Calculated properties

| Compound | Case | Functional | Remark | Transition level above valence band of 4H-SiC (+1/0) [eV] |
|---|---|---|---|---|
| C DB backed by three Si atoms near the interface of SiO₂ with the polar faces of 4H-SiC, interface model 3 | C-face (0001̄) 4H-SiC under study at interface 2 with SiO₂, defect depth 0.9 Å in the 4H-SiC | hybrid DFT (HSE06) | one site in one model; one charge is only metastable; this method failed its lab check | -0.16 |